hexagonal Sn2Sc6Si (10-10) [P-62m], 6.6 Å thick by DFT (LDA) => near-Fermi-level density of states (DOS, window half-width ≈ 0.2 eV) 1.761 states/eV per atom
tetragonal RhRuHf2 (110) [P4/mmm], 9.1 Å thick by hybrid DFT (HSE06) => electron work function 4.28 eV